According to GGA-PBEsol, a (110)-oriented cubic Cu4OSe surface (P-43m, cubic) (6.6 Å thick film) has a surface energy of 0.44 J/m2.
According to GGA-PBE, a (110)-oriented orthorhombic Ga2Al2PN3 surface (Fmm2, orthorhombic) (7.2 Å thick film) has an ionization energy of 4.33 eV.
According to GGA-PBEsol, a (11-20)-oriented wurtzite SnC surface (H-terminated 10.7 Å slab) has a distance between the film's outermost nuclei other than H of 8.873 Å and a shortest distance between two atoms other than H of 2.158 Å.
At the GGA-PBE level, trigonal Cu6In3AlGa2O12 (P-31m, trigonal) shows a volume of 12.6 Å³/atom.